When an F atom (bonded to 3 Ru of the surface) of the adsorbed product of the step MoF6 → MoF5* + F* on clean Ru(0001) (0.99 nm⁻² coverage) is calculated with RPBE ΔSCF on r²SCAN+rVV10 geometries (remark: its lab check passed, but had no case like this; the product may have lower forms), the binding energy Eb of the fluorine 1s level with respect to the Fermi energy after calibration to one experimental line is 683.21 eV. We ran HSE06 ΔSCF on r²SCAN+rVV10 geometries on an F atom (in C2F3O2; bonded to C; one of 3 alike) of reacted CF3COOH (split into C2F3O2 (on Hf) and H (on O)) on hydroxylated m-HfO₂(1̄11) with terminal and bridging OH coverages of 2.3 and 2.3 nm⁻² (0.76 nm⁻² coverage) (remark: its lab check passed, but had no case like this; other products may be lower) and found that its binding energy Eb of the fluorine 1s level with respect to the vacuum level of the surface without adsorbates (calibrated to one measured line) is 693.62 eV. When an F atom (in C4F5; bonded to C; F-C 1.30 Å) of reacted hexafluorobutadiene (split into F (on Ir) and C4F5 (on Ir and O)) on (2×2) phase of fcc-site O on Ir(111) at 1/4 ML coverage (0.98 nm⁻² coverage) is calculated with RPBE ΔSCF on r²SCAN+rVV10 geometries (remark: its lab check passed, but had no case like this; other products may be lower), the binding energy Eb of the fluorine 1s level with respect to the Fermi energy after calibration to one experimental line is 686.66 eV. When an F atom (bonded to Al of the surface) of reacted XeF2 (split into Xe (on Ru), F (on Al) and F (on Al and Ru)) on bare RuAl(110) (coverage 1.00 per nm²) is calculated with r²SCAN ΔSCF on r²SCAN+rVV10 geometries (remark: its lab check passed, but had no case like this; other products may be lower), the binding energy Eb of the fluorine 1s level with respect to the Fermi energy after calibration to one experimental line is 684.09 eV. We ran r²SCAN ΔSCF on r²SCAN+rVV10 geometries on an F atom (bonded to W; accepting an H bond from O; one of 4 alike) of intact adsorbed WOF4 on α-cristobalite SiO₂(101) slab with single (Q3) silanols at a coverage of 4.9 nm⁻² (0.61 nm⁻² coverage) (remark: its lab check passed, but had no case like this) and found that its binding energy Eb of the fluorine 1s level with respect to the vacuum level of the surface without adsorbates (calibrated to one measured line) is 691.93 eV. When an F atom (in F4HMoO; bonded to Mo) of the adsorbed product of the step O-MoF5* + H2O → O-MoF4(OH)* + HF (earlier: MoF6 binds at O-H and loses F as HF) on hydroxylated α-Al2O3(0001), with 15.3 bridging OH per nm² (coverage 0.73 per nm²) is calculated with HSE06 ΔSCF on r²SCAN+rVV10 geometries (remark: its lab check passed, but had no case like this; the product may have lower forms; less sure, as electrons probably drifted into a level that the hole pulls down), the binding energy Eb of the fluorine 1s level with respect to the vacuum level of the surface without adsorbates (calibrated to one measured line) is 688.84 eV. When an F atom (in HF, which has no bond to the surface; bonded to H; accepting an H bond from N, donating an H bond to F) of reacted NF3 (split into N2 (with N from the slab, with no bond to the surface), 2 × F (on Si) and HF (with H from the slab, with no bond to the surface)) on amorphous Si₃N₄ slab terminated by NH₂ (4.3 nm⁻²) and NH (4.3 nm⁻²) (0.86 nm⁻² coverage) is calculated with HSE06 ΔSCF on r²SCAN+rVV10 geometries (remark: its lab check passed, but had no case like this; one small patch, and a learned potential made the glass; the surface is metastable, as it has a lower form; other products may be lower), the binding energy Eb of the fluorine 1s level with respect to the vacuum level of the surface without adsorbates (calibrated to one measured line) is 690.23 eV. We ran RPBE ΔSCF on r²SCAN+rVV10 geometries on an F atom (bonded to P; one of 3 alike) of gaseous phosphorus trifluoride (PF3) (isolated molecule) and found that its F 1s photoelectron peak position on a vacuum-referenced binding-energy scale calibrated with one experimental line is 693.90 eV and its ΔBE(F 1s) vs. F bonded to H in HF(g) is -0.41 eV. We ran r²SCAN ΔSCF on r²SCAN+rVV10 geometries on an F atom (bonded to Si; F-Si 1.61 Å) of intact adsorbed SiF4 on half-monolayer (2×1) phase of O in triply coordinated sites on Mo(110) (0.89 nm⁻² coverage) (remark: its lab check passed, but had no case like this; partly dissociated, with a bond stretched by over 18%; at best metastable, as a reacted form is lower) and found that its binding energy Eb of the fluorine 1s level with respect to the Fermi energy after calibration to one experimental line is 685.47 eV. When an F atom (bonded to C; one of 3 alike) of intact adsorbed CF3COOH on clean Si(100)-p(2×2) surface with asymmetric dimers (0.85 nm⁻² coverage) is calculated with HSE06 ΔSCF on r²SCAN+rVV10 geometries (remark: at best metastable, as a reacted form is lower), the binding energy Eb of the fluorine 1s level with respect to the vacuum level of the surface without adsorbates (calibrated to one measured line) is 692.77 eV. We ran PBEsol ΔSCF on r²SCAN+rVV10 geometries on an F atom (in F3S; bonded to S; one of 3 alike) of reacted SF6 (split into F3S (on Rh) and 3 × F (on Rh)) on clean Rh(111) (1.01 nm⁻² coverage) (remark: its lab check passed, but had no case like this; other products may be lower) and found that its binding energy Eb of the fluorine 1s level with respect to the Fermi energy after calibration to one experimental line is 685.81 eV. We ran PBEsol ΔSCF on r²SCAN+rVV10 geometries on an F atom (bonded to 2 W of the surface) of the adsorbed product of the step WF6 → WF5* + F* on clean W(110) (0.88 nm⁻² coverage) (remark: its lab check passed, but had no case like this; the product may have lower forms) and found that its binding energy Eb of the fluorine 1s level with respect to the Fermi energy after calibration to one experimental line is 684.45 eV.